Calculated properties

According to r²SCAN, Y₄IrSe₃ (Cmmm, no. 65) has an enthalpy of formation of -1.8 eV/atom.
According to r²SCAN, Y₂IrGa (P2₁/m, no. 11) has an enthalpy of formation of -0.8 eV/atom.
According to r²SCAN, Ca₂Rh₄AgSb₃ (P-4m2, no. 115) has an enthalpy of formation of -0.6 eV/atom.
According to r²SCAN, Ba₆PtCuAu₂ (R3, no. 146) has an enthalpy of formation of -0.5 eV/atom.
According to r²SCAN, MgMnCo (P4mm) has an enthalpy of formation of 0.0 eV/atom.
At the r²SCAN level, Pd₅PbSb (P4/mmm, no. 123) shows an enthalpy of formation of -0.4 eV/atom.
According to r²SCAN, Mg5Ag2Ga12 (C2/m) has an enthalpy of formation of 0.0 eV/atom.
At the r²SCAN level, LaHoPdSe₃ (P2₁/m, no. 11) shows an enthalpy of formation of -1.9 eV/atom.